crystal  symmetry  case  theory  result
GeN2OSi  No. 4  under biaxial strain of +3% in the (100) plane, other dimensions fixed  DFT-PBEsol  electron effective mass 0.45 m_e
Mo2S3Se5W2  No. 156  biaxial ε_∥ = -1%, (0001) plane  PBE+D3(BJ)  lattice constant a 3.198 Å; lattice constant c 25.13 Å; density 7.837 g/cm³; mean distance to the nearest neighbour 2.463 Å; shortest distance from W to its first shell of neighbours 2.409 Å; longest distance from W to its first shell of neighbours 2.529 Å